First-principles data

Q: What does r2SCAN+rVV10//rev-vdW-DF2 give for Re(C<sub>5</sub>H<sub>5</sub>)(CO)<sub>3</sub>(s) (molecular crystal, SG P21/c, 4 f.u./primitive cell, hypothetical packing modeled on the Mn analog) (remark: the same calculation in rev-vdW-DF2 missed its lab check on differences between like compounds)?
A: The sublimation energy excluding zero-point and thermal contributions is 99.4 kJ/mol and the enthalpy of sublimation at 298 K is 93.0 kJ/mol.

Task: estimate the rev-vdW-DF2 result for solid Cr(C8H10)(CO)3 (C8H10 has SMILES Cc1cccc(C)c1) (crystal of discrete molecules packed in P21/m, 2 f.u. in the primitive cell) (remark: this method missed its lab check on differences between like compounds; this functional's sublimation energies depend on the pseudopotentials).
Answer: sublimation energy excluding zero-point and thermal contributions 106.4 kJ/mol, enthalpy of sublimation at 298 K 100.4 kJ/mol, cohesive energy of the crystal relative to unrelaxed molecules 109.1 kJ/mol and intramolecular energy change on going from the crystal conformation to the relaxed gas-phase conformation -2.7 kJ/mol

Task: estimate the PBE0-D4//rev-vdW-DF2 result for solid C4H11ClSi (SMILES C[Si](C)(C)CCl) (molecular crystal, space group Pna21, 4 formula units per primitive cell) (remark: the same calculation in rev-vdW-DF2 missed its lab check on differences between like compounds).
Answer: sublimation energy excluding zero-point and thermal contributions 55.0 kJ/mol, enthalpy of sublimation at 298 K 50.1 kJ/mol and D4 dispersion contribution to the static sublimation energy 54.5 kJ/mol

Task: estimate the r2SCAN+rVV10//rev-vdW-DF2 result for solid Cu(thd)2 (crystal of discrete molecules packed in P21/c, 2 f.u. in the primitive cell) (remark: the same calculation in rev-vdW-DF2 missed its lab check on differences between like compounds).
Answer: sublimation energy excluding zero-point and thermal contributions 154.8 kJ/mol and enthalpy of sublimation at 298 K 151.5 kJ/mol

Q: What does rev-vdW-DF2 give for the sublimation 1/4 Zn4(C5H9O)4(Et)4(s) → ZnC7H14O(g) (C5H9O has SMILES [O-]C1CCCC1) (crystalline molecular solid of P21 symmetry, 2 formula units per primitive unit cell) (remark: this method missed its lab check on differences between like compounds; this functional's sublimation energies depend on the pseudopotentials)?
A: The sublimation energy excluding zero-point and thermal contributions is 161.1 kJ/mol and the latent heat of sublimation at 298 K, estimated by subtracting 2RT from the static energy is 156.1 kJ/mol.

Q: What does PBE0-D4//rev-vdW-DF2 give for solid C15H30N3O6Sb (SMILES CCN(CC)C(=O)[O][Sb]([O]C(=O)N(CC)CC)[O]C(=O)N(CC)CC) (molecular crystal, space group R-3, 2 formula units per primitive cell) (remark: the same calculation in rev-vdW-DF2 missed its lab check on differences between like compounds)?
A: The sublimation energy excluding zero-point and thermal contributions is 161.7 kJ/mol, the latent heat of sublimation at 298 K, estimated by subtracting 2RT from the static energy is 156.7 kJ/mol and the D4 dispersion contribution to the static sublimation energy is 158.9 kJ/mol.

Q: What does r2SCAN+rVV10//rev-vdW-DF2 give for the sublimation Ga2(NEt2)2(tBu)2H2(s) → Ga2(NEt2)2(tBu)2H2(g) (crystal of discrete molecules packed in P21/c, 2 f.u. in the primitive cell) (remark: the same calculation in rev-vdW-DF2 missed its lab check on differences between like compounds)?
A: The sublimation energy excluding zero-point and thermal contributions is 120.5 kJ/mol and the latent heat of sublimation at 298 K, estimated by subtracting 2RT from the static energy is 115.5 kJ/mol.

Q: What does r2SCAN-D4//rev-vdW-DF2 give for the phase change Nb<sub>2</sub>I<sub>10</sub> (solid) → Nb<sub>2</sub>I<sub>10</sub> (gas) (molecular crystal, sp. gr. P-1, Z(primitive) = 1) (remark: the same calculation in rev-vdW-DF2 missed its lab check on differences between like compounds)?
A: The sublimation energy excluding zero-point and thermal contributions is 161.6 kJ/mol, the enthalpy of sublimation at 298 K is 156.7 kJ/mol and the D4 dispersion contribution to the static sublimation energy is 99.9 kJ/mol.